Compound & Space group & Method & Surface energy [J/m²] \\
\hline
orthorhombic VNiTe2(010) surface & Pmna, No. 53 & DFT (r2SCAN) & 0.05 \\